Calculated properties

Q: What does r2SCAN give for manganese on the vanadium site (site 1 of 2) in V₄GaSiN₂ (P-6m2, no. 187) (1/16 substitution) (remark: doubtful: the cells may be in different spin or electronic states, so their differences needn't come from the stated change)?
A: The substitution energy is 0.74 eV.

Q: What does rev-vdW-DF2 give for aluminum on the germanium site in Ru₄Zn₂GaGe (P4/mmm, no. 123) (1/4 substitution)?
A: The density of states within about 0.4 eV of the Fermi level is 1.029 states/eV per atom.

Q: What does r2SCAN give for iodine on the tellurium site in Sr₂TeH₂ (I4/mmm, no. 139) (1/9 substitution)?
A: The lattice constant a is 4.176 Å, the lattice constant c is 13.06 Å, the mean distance from the doped site to its 8 nearest neighbours is 3.578 Å and the change in volume per atom is 0.521 %.

Q: What does TM give for antimony on the selenium site in GaPSe₄ (P-42c, no. 112) (1/32 substitution) (remark: doubtful: it includes the strain energy of another functional's geometry)?
A: The substitution energy is 1.38 eV.

Q: What does HSE06 give for a (100)-oriented Si₂CSn surface (Fmm2, no. 42) (d_slab = 12.8 Å) (remark: doubtful: it includes the strain energy of another functional's geometry)?
A: The surface energy is 1.05 J/m2.

When bulk ZnAl2Se4 (I-4) is measured, the band gap is 3.68 eV (single crystal, 10 K, direct, from A exciton series limit, E||c, excitonic reflection spectra).
Q: What does sX-LDA give for a (101)-oriented ZnAl₂Se₄ surface (I-42m, no. 121) (d_slab = 14.6 Å)?
A: The theoretical smallest direct gap is 2.584 eV.

Q: What does TASK give for MgPbBr₄ (P2/m, no. 10)?
A: The hole mass (harmonic mean over directions) is 1.009 m_e.

Task: estimate the LDA+U result for a (100)-oriented ordered Zr₀.₅Ti₀.₅O₂ surface (P-42₁m, no. 113) (d_slab = 4.7 Å).
Answer: surface energy 1.33 J/m2

Q: What does r2SCAN give for the (10-11) surface of Sc4HfAl2 (R-3m) (12.3 Å film)?
A: The density of states within about 0.2 eV of the Fermi level is 1.034 states/eV per atom.

Q: What does PBEsol give for a (001)-oriented Pd₈InGa₂ surface (Immm, no. 71) (d_slab = 18.2 Å)?
A: The surface energy is 1.69 J/m2.

Task: estimate the PBEsol result for vanadium on the germanium site in stannite Cu₂ZnGeS₄ (1/4 substitution).
Answer: substitution energy -0.82 eV

Q: What does LAK give for a neutral aluminum-site vacancy (site 3 of 3) in CuAl₅ (P-6m2, no. 187) (24-atom supercell)?
A: The density of states within about 0.4 eV of the Fermi level is 0.376 states/eV per atom.

Q: What does rVV10 give for a two-dimensional structure of CdI2-type VBr₂ (P-3m1, no. 164) (thickness 1 layer) (remark: not the ground state)?
A: The net magnetic moment is 1.00 μB/atom.

Q: What does r2SCAN give for Zn₆SiGe₂O₁₂ (P1, no. 1)?
A: The static dielectric constant is 7.6.

Q: What does PBEsol give for HgGa₄P₄Se (R3m, no. 160)?
A: The elastic Debye temperature is 330.1 K.

Q: What does HSEsol give for Co₃Pt₅ (P4/mmm, no. 123)?
A: The theoretical band gap is 0.00 eV.

Task: estimate the HSE06 result for a (010)-oriented K₂N₂Cl surface (C2/m, no. 12) (d_slab = 10.5 Å).
Answer: density of states within about 0.2 eV of the Fermi level 0.431 states/eV per atom

Q: What does PBEsol give for the (010) surface of EuH2 (Pnma) (5.4 Å film)?
A: The net magnetic moment is 2.33 μB/atom.

Task: estimate the BEEF-vdW result for a (001)-oriented TaNb₄Se₂S₂ surface (C2/m, no. 12) (d_slab = 20.8 Å).
Answer: work function 4.38 eV

Q: What does optB88-vdW give for strontium on the barium site (7-fold site) in orthorhombic Ba₂SiO₄ (1/8 substitution) (remark: doubtful: it includes the strain energy of another functional's geometry)?
A: The substitution energy is -0.19 eV.

Task: estimate the r2SCAN result for a (100)-oriented HfNiSi₂ surface (P4/nmm, no. 129) (d_slab = 3.7 Å) (remark: doubtful).
Answer: density of states within about 0.2 eV of the Fermi level 0.575 states/eV per atom

Task: estimate the vdW-DF2 result for a (100)-oriented Sc₂Ti₂Ge₂N surface (I4/mmm, no. 139) (d_slab = 10.0 Å).
Answer: work function 4.01 eV

Q: What does r2SCAN give for a (10-10)-oriented Zr₃Pt₂AuAl₃ surface (P-62m, no. 189) (d_slab = 17.7 Å)?
A: The mean distance to the nearest neighbour is 2.660 Å, the distance between the film's outermost nuclei is 16.36 Å and the shortest distance between two atoms is 2.517 Å.

Task: estimate the PBEsol result for a film, in (0001) orientation, of Cu₂Sn₃ (approximately 8 Å thick, with Au on the outermost Cu sites).
Answer: mean distance to the nearest neighbour 2.595 Å, height between the outermost atoms 7.543 Å and distance from a replaced site to the nearest atom of the rest of the film 2.513 Å